Simulation summary

| formula | space group | system | method | result |
|---|---|---|---|---|
| (11-20)-oriented PtNi2Cu2Al5 surface | P3m1 | 6.0 Å film | DFT (PBE) | DOS within ~0.2 eV of EF 0.451 states/eV per atom |
| L10 AuAg | - | - | DFT (PBE) | DOS within ~0.2 eV of EF 0.296 states/eV per atom; avg. Fermi velocity vF 12.25 10⁵ m/s |
| MnZn | Pm-3m | (110) surface, 10.4 Å film | DFT (PBEsol) | DOS within ~0.2 eV of EF 0.778 states/eV per atom; spin polarisation near the Fermi level -54.49 %; highest spin moment of any atom 3.307 μB |
| Cr2VAs2I2 | C2/m | - | DFT (PBE) | DOS within ~0.2 eV of EF 0.237 states/eV per atom; spin polarisation near the Fermi level 88.99 %; highest spin moment of any atom 3.694 μB |